First-principles data

Compound & Symmetry & Case & Method & Density of states within about 0.2 eV of the Fermi level [states/eV per atom] \\
\hline
SrAgCu2Sb2 & P-3m1 & (10-10) surface, 11.4 Å film & r2SCAN meta-GGA & 0.445 \\